TiCo$_{2}$NiSi$_{5}$ [No. 156], manganese atom occupying a titanium lattice site, substituted fraction x = 1/4 by DFT-PBEsol => unit-cell parameter a 3.778 angstrom, unit-cell parameter c 9.444 angstrom, ⟨d⟩ from the doped site to its 10 NNs 2.533 angstrom, relative change in volume per atom -1.126 %
Rh$_{3}$Si [No. 140], (101) facet, 4.3-Å-thick slab by MS1 => calculated energy band gap 0.0 eV
MgHOF [No. 62], phosphorus atom occupying an oxygen lattice site, substituted fraction x = 1/8 by DFT-PBEsol (remark: doubtful: two programs disagree under PBEsol) => maximum local spin moment 0.352 μ_B
Nb4VIr5 [P4/mmm] by HISS => calculated energy band gap 0.0 eV
Sr$_{2}$CuNi$_{3}$Sb$_{4}$ [No. 21], platinum atom occupying a nickel lattice site (5-fold site), substituted fraction x = 1/9 by DFT (LDA) => electronic density of states near the Fermi level (within about 0.4 eV) 0.484 states/eV per atom
In$_{2}$PAs [No. 123] by DFT-PBEsol (remark: without LO-TO splitting) => highest-frequency Γ mode without LO–TO splitting 215 1/cm
InGa$_{2}$ [No. 227], lead atom occupying an indium lattice site, substituted fraction x = 1/8 by DFT-PBEsol => substitution energy 0.0 eV
Zr2Ag3 [I4/mmm], (110) surface, 9.5 Å film by r2SCAN+SOC (remark: doubtful: it includes the strain energy of another functional's geometry) => surface energy σ 1.5 J/m^2
Y$_{2}$AlCo$_{2}$Ir [No. 12] by SCAN+rVV10 => formation enthalpy -0.5 eV atom⁻¹
YScN$_{2}$ [No. 141], (001) facet, 11.6-Å-thick slab by MS2 (remark: doubtful: it includes the strain energy of another functional's geometry) => surface energy σ 1.2 J/m^2
MoPt$_{3}$Ni$_{3}$ [No. 176] by DFT-PBEsol => electronic density of states near the Fermi level (within about 0.4 eV) 0.997 states/eV per atom
Hg$_{4}$CdSe$_{4}$Te [No. 44] by SOGGA11 => atomic volume 34 Å³/atom
CaMgCu$_{4}$Si$_{2}$Se$_{6}$Te$_{2}$ [No. 8] by PET-OMat-S (machine-learned potential) => formation enthalpy -0.5 eV atom⁻¹
LaGa$_{2}$Ge$_{2}$ [No. 164] by DFT (r2SCAN) => atomic volume 23 Å³/atom
Zn$_{3}$AlGa$_{4}$ [No. 166] by HISS (remark: doubtful: the cell and its end members may not have kept one structure) => alloy formation enthalpy from the R-3m parent compounds Zn$_{3}$Ga$_{5}$ and Zn$_{3}$Al$_{5}$ 22.41 meV per atom
IrCoPtAl [No. 99], (110) facet, 5.9-Å-thick slab by HISS => workfunction 4.8 eV
Y$_{3}$PdAg$_{2}$ [No. 164], platinum atom occupying a palladium lattice site, substituted fraction x = 1/6 by DFT-PBEsol => electronic density of states near the Fermi level (within about 0.4 eV) 0.713 states/eV per atom
RuPd$_{2}$NiGe$_{2}$ [No. 137], (100) facet, 7.3-Å-thick slab by hybrid DFT (HSE06) => workfunction 4.6 eV
Ba$_{3}$InSe$_{4}$Cl [No. 140], neutral barium vacancy (14-fold site), vs. pure elements, 36 atoms/cell by N12 (remark: doubtful: it includes the strain energy of another functional's geometry) => defect formation energy 6.3 eV
V4CrMn [P4/mmm], (110) surface, 8.1 Å film by HSE12s => workfunction 4.8 eV
CoPt$_{2}$Cu [No. 123], (110) facet, 3.8-Å-thick slab by DFT-PBEsol => electronic density of states near the Fermi level (within about 0.2 eV) 1.100 states/eV per atom, spin polarisation in the vicinity of the Fermi level -53.37 %, maximum local spin moment 2.105 μ_B
Li$_{4}$SeO$_{5}$ [No. 15], sulfur atom occupying a selenium lattice site, substituted fraction x = 1/4 by hybrid DFT (HSE06) (remark: doubtful: it includes the strain energy of another functional's geometry) => substitution energy -1.7 eV
TaTi$_{2}$SiC$_{4}$ [No. 156], (11-20) facet, 8.2-Å-thick slab by r2SCAN+D3(BJ) => surface energy σ 2.2 J/m^2
BaPbZr$_{2}$O$_{6}$ [No. 44] by DFT-PBEsol => atomic volume 15 Å³/atom